First-principles data

At the MACE-MPA-0 (machine-learned potential) level, MgCd₃S₂Te₂ in P3m1 (remark: without LO-TO splitting) shows a highest zone-center phonon frequency of 323 cm⁻¹. At the PET-OMat-S (machine-learned potential) level, Ir₂RhCu in P4mm (remark: without LO-TO splitting) shows a highest zone-center phonon frequency of 232 cm⁻¹. At the r²SCAN level, MnRh₂Ga in Fm3̄m (uniaxial [001] strain of +1.5%) (remark: without LO-TO splitting) shows a highest zone-center phonon frequency of 243 cm⁻¹. At the DFT-LDA level, tungsten dioxydifluoride in Cmcm (remark: without LO-TO splitting) shows a highest zone-center phonon frequency of 789 cm⁻¹.